Simulation summary

Within SevenNet-l3i5 (machine-learned potential), YScAl2O6 (space group Imm2) (remark: doubtful: the cell and its end members may not have kept one structure) is found to have an energy of mixing from YAlO3 and ScAlO3 in the Imma structure of 12.65 meV/atom.